DFT results

With DFT (r2SCAN), we obtain for Zn2Sn2Sb3P (C2, monoclinic) a mean atomic volume of 29.1 Å³/atom. With DFT (r2SCAN), we obtain for the (112) surface of MgAlSi (Pnma) a surface energy σ of 0.71 J/m2. With DFT (r2SCAN), we obtain for Sr2AlNbO6 (Fm-3m) a bulk modulus B of 185 GPa. With r2SCAN+U, we obtain for GaMoO3 (C2/c, monoclinic) a formation energy per atom of -1.97 eV per atom. Calculations on YSb3S6 (P21/m, monoclinic) with r2SCAN, on the structure from r2SCAN+rVV10, of the electrons alone, at long wavelengths yield a refractive index n (r2SCAN) of 2.993 and a r²SCAN-calculated refractive index anisotropy Δn of 0.440. With r2SCAN+rVV10, we obtain for CsBiZnTe3 (Cmcm, orthorhombic) a net magnetization of 0.00 μB/atom. Calculations on Pd4Ga3Ge (R3, rhombohedral) with anisotropic Eliashberg theory in r2SCAN yield a r2SCAN superconducting critical temperature from the anisotropic Eliashberg equations with any spin–orbit coupling (SOC) correction applied of 0.0 K. With derived from AMSET without the carriers' screening of phonons (r2SCAN's bands fitted to HSE06's, with spin-orbit coupling), and from the phonons' Boltzmann equation (r2SCAN+rVV10), we obtain for ordered Cd0.8Zn0.2Se (R3m, rhombohedral) a peak n-type ZT at 300 K with the calculated lattice thermal conductivity of 0.0193. With DFT (r2SCAN), we obtain for Fe13Pt3 (Amm2, orthorhombic) a net magnetization of 2.40 μB/atom. With DFT (r2SCAN), we obtain for Rb2TeO3 (C2/m, monoclinic) a net magnetization of 0.00 μB/atom. With DFT (r2SCAN), we obtain for Heusler LiAg2Sn (Fm-3m, cubic) a spin polarization P of the electric current (P < 0 for minority spin) of 0.00 %, a min. plasma freq. over all directions of 7.25 eV, a maximum plasma frequency over all directions of 7.25 eV, a ρ_0λ of 12.1 10⁻¹⁶ Ω m², a product of bulk resistivity and mean free path along the most favourable axis of 12.1 10⁻¹⁶ Ω m² and a ρλ along the worst axis of 12.1 10⁻¹⁶ Ω m². With r2SCAN, quasi-harmonic to first order, we obtain for MgAl2Si2 (P-3m1, trigonal) an α_V/3 at 300 K (r2SCAN) of 13.7 ppm/K, an average linear thermal expansion coefficient from 300 to 1000 K calculated with r2SCAN of 14.7 ppm/K, an average Grüneisen parameter at 300 K (r2SCAN) of 1.42 and a r2SCAN thermal pressure coefficient at 300 K of 2.71 MPa/K.